IrCuMgGa (I-4m2) / PET-MAD-S 1.6 (machine-learned potential) (remark: without LO-TO splitting) / highest zone-center phonon: 328 cm-1
orthorhombic Cs2PdF3Br (#38) / SevenNet-0+D3(BJ) (machine-learned potential) (remark: without LO-TO splitting) / highest zone-center phonon: 522 cm-1
Cu2MnSnS4 (Aem2) / SevenNet-l3i5 (machine-learned potential) (remark: without LO-TO splitting) / highest zone-center phonon: 340 cm-1
ZrCr2Se8 (P-3m1) / rVV10 (remark: without LO-TO splitting) / highest zone-center phonon: 397 cm-1
SrAgAs (P-6m2) / PET-OMAD-S (machine-learned potential) (remark: without LO-TO splitting) / highest zone-center phonon: 190 cm-1
tetragonal Ti5Li3 (#123) / r2SCAN meta-GGA (remark: without LO-TO splitting) / highest zone-center phonon: 338 cm-1
tetragonal K2ZrBr5Cl (#107) / PET-OMAD-S (machine-learned potential) (remark: without LO-TO splitting) / highest zone-center phonon: 304 cm-1
cubic LiZrRhSn (#216) / HSE06 hybrid DFT (remark: without LO-TO splitting) / highest zone-center phonon: 396 cm-1
trigonal Mn2Fe3Al4 (#164) / MACE-MPA-0 (machine-learned potential) (remark: without LO-TO splitting) / highest zone-center phonon: 318 cm-1
tetragonal ordered Sr0.8Ba0.2S (#87) / PET-MAD-S 1.6 (machine-learned potential) (remark: without LO-TO splitting) / highest zone-center phonon: 230 cm-1
rhombohedral YAlB2O6 (#148) / MACE-MPA-0+D3(BJ) (machine-learned potential) (remark: without LO-TO splitting) / highest zone-center phonon: 1211 cm-1
α-niobium dioxide (#88), -0.5% biaxial strain in the (001) plane / MACE-MPA-0 (machine-learned potential) (remark: without LO-TO splitting) / highest zone-center phonon: 637 cm-1
triclinic C6H16Cu2N2O12 (#2), at 0.5 GPa / r²SCAN+D3(BJ) (remark: without LO-TO splitting) / highest zone-center phonon: 3538 cm-1
FePd8Cu2 (C2/m) / GGA-PBEsol (remark: without LO-TO splitting) / highest zone-center phonon: 223 cm-1
orthorhombic Hf3CoO (#63) / PET-OMat-S (machine-learned potential) (remark: without LO-TO splitting) / highest zone-center phonon: 407 cm-1
ScCoCuSn (F-43m) / PET-OMat-S (machine-learned potential) (remark: without LO-TO splitting) / highest zone-center phonon: 238 cm-1
tetragonal Au2NiSn (#123) / optB86b-vdW (remark: without LO-TO splitting) / highest zone-center phonon: 155 cm-1
tetragonal Ir2CuAl (#123) / vdW-DF-C09 (remark: without LO-TO splitting) / highest zone-center phonon: 334 cm-1
Fe3Co2Ni (P-3m1) / EAM (force field) (remark: without LO-TO splitting) / highest zone-center phonon: 286 cm-1
HfTiZr4Si4 (P4/m) / PET-OMat-S (machine-learned potential) (remark: without LO-TO splitting) / highest zone-center phonon: 411 cm-1
Ta6WPd (I4/mmm) / SevenNet-0 (machine-learned potential) (remark: without LO-TO splitting) / highest zone-center phonon: 139 cm-1
BaCo3O4 (Cmmm) / PET-OMat-S (machine-learned potential) (remark: without LO-TO splitting) / highest zone-center phonon: 704 cm-1
orthorhombic TaWMo4RhIr (#25) / MACE-MPA-0 (machine-learned potential) (remark: without LO-TO splitting) / highest zone-center phonon: 173 cm-1
Zn3Sn2Se2Te3 (C2/m) / GGA-PBEsol (remark: without LO-TO splitting) / highest zone-center phonon: 212 cm-1